compound, system, functional, remark, mean Born effective charge of Ca along a [e], mean Born effective charge of Ca along b [e], mean Born effective charge of Ca along c [e], mean Born effective charge of Ti along a [e], mean Born effective charge of Ti along b [e], mean Born effective charge of Ti along c [e]
"CaTiO3 (perovskite, 8 f.u. cell, 1 Ce in place of Ti)", "stress-relaxed, space-group P1, pseudocubic cell edges a ≤ b ≤ c", PBEsol on r2SCAN+rVV10 geometries, not checked against measurements, 2.46, 2.43, 2.47, 6.31, 6.27, 6.12